hybrid DFT (HSE06) gives silver replacing tantalum (3-fold site) in TaN in P$\bar{6}$2m (x_Ag = 16.7%) a density of states within about 0.4 eV of the Fermi level of 0.234 states/eV per atom.
DFT (r2SCAN) gives bismuth replacing tellurium (next to 3 Pb and 3 Sn) in Pb$_3$Sn$_2$HgTe$_6$ in P$\bar{1}$ (1 of 18 replaced) a density of states within about 0.4 eV of the Fermi level of 0.289 states/eV per atom.
hybrid DFT (HSE06) gives a neutral vacant strontium site in Sr$_2$Pd$_4$GeAs$_3$ in P$\bar{4}$m2 (30-atom simulation cell) a density of states within about 0.4 eV of the Fermi level of 0.418 states/eV per atom.
HSE03 predicts that tin replacing gallium in YPdGa$_2$ in Cmcm (1 of 16 replaced) has a density of states within about 0.4 eV of the Fermi level of 0.329 states/eV per atom.
hybrid DFT (HSE06) predicts that a neutral Pt vacancy (5-fold site) in Ca2Pt3InAl4 in P-4m2 (30-atom cell) has a density of states within about 0.4 eV of the Fermi level of 0.401 states/eV per atom.
DFT (r2SCAN) predicts that tin replacing tantalum in L12 TaRh$_3$ (1 of 8 replaced) has a density of states within about 0.4 eV of the Fermi level of 0.602 states/eV per atom.
DFT (PBEsol) gives a neutral manganese-on-cobalt antisite defect in Mn$_3$Co$_4$Al in I4/mmm (32-atom simulation cell) (remark: doubtful) a density of states within about 0.4 eV of the Fermi level of 0.658 states/eV per atom, a spin polarisation near the Fermi level of 73.60 %, a net spin moment of the cell of 45.99 μB and a largest spin moment on one atom of 2.783 μB.
DFT (PBEsol) gives Pt$_8$Cu in I4/mmm a density of states within about 0.4 eV of the Fermi level of 1.308 states/eV per atom.
DFT (r2SCAN) predicts that niobium replacing tungsten (next to 8 W) in Ta$_4$W$_5$ in I4/mmm (1 of 15 replaced) has a density of states within about 0.4 eV of the Fermi level of 0.725 states/eV per atom.
DFT (r2SCAN) predicts that TiNbCo16 in C2/m (remark: doubtful) has a density of states within about 0.4 eV of the Fermi level of 0.857 states/eV per atom, a spin polarisation near the Fermi level of -61.70 %, a largest spin moment on one atom of 1.717 μB and an energy of mixing from TiCo8 and NbCo8 in the I4/mmm structure of -0.606 meV/atom.
DFT (r2SCAN) predicts that a neutral iridium-on-nickel antisite defect (site 1 of 3) in IrNi$_5$ in C2/m (36-atom simulation cell) has a density of states within about 0.4 eV of the Fermi level of 1.076 states/eV per atom, a spin polarisation near the Fermi level of -55.32 %, a net spin moment of the cell of 28.63 μB and a largest spin moment on one atom of 0.909 μB.
DFT (PBEsol) predicts that a neutral vacant lanthanum site in La$_2$Pd$_4$Zn$_3$In in P$\bar{4}$m2 (30-atom simulation cell) has a density of states within about 0.4 eV of the Fermi level of 0.520 states/eV per atom.